Calculated properties

[EAM (force field)] AgAl6 (C2/m) (remark: without LO-TO splitting): ω_max(Γ) = 268 cm^-1
[MACE-MPA-0 (machine-learned potential)] AgKO3Si (C2/c) (remark: without LO-TO splitting): ω_max(Γ) = 955 cm^-1
[rVV10] B2CTe (R3m) (remark: without LO-TO splitting): ω_max(Γ) = 920 cm^-1
[PET-OMAD-S (machine-learned potential)] AgHf2N3 (R-3m) (remark: without LO-TO splitting): ω_max(Γ) = 689 cm^-1
[MACE-MPA-0 (machine-learned potential)] NiPdGe2 (Pmn21) (remark: without LO-TO splitting): ω_max(Γ) = 240 cm^-1
[Stillinger-Weber (force field)] ordered Hg0.5Zn0.5Se (P3m1) (remark: without LO-TO splitting): ω_max(Γ) = 317 cm^-1
[SevenNet-0 (machine-learned potential)] ordered Sb2Se1.5Te1.5 (C2/m) (remark: without LO-TO splitting): ω_max(Γ) = 168 cm^-1
[PET-OMat-S+D3(BJ) (machine-learned potential)] Bi5SbSeTe8 (Cm) (remark: without LO-TO splitting): ω_max(Γ) = 151 cm^-1
[MACE-MPA-0 (machine-learned potential)] Fe5Ni (R-3m) (remark: without LO-TO splitting): ω_max(Γ) = 232 cm^-1
[PBE] ordered Ta0.5Nb0.5 (Cmme) (remark: without LO-TO splitting): ω_max(Γ) = 163 cm^-1
[SevenNet-l3i5+D3(BJ) (machine-learned potential)] HfSn2SSe5 (Cm) (remark: without LO-TO splitting): ω_max(Γ) = 287 cm^-1
[PET-OMat-S (machine-learned potential)] CoFe3NiPt (P3m1) (remark: without LO-TO splitting): ω_max(Γ) = 259 cm^-1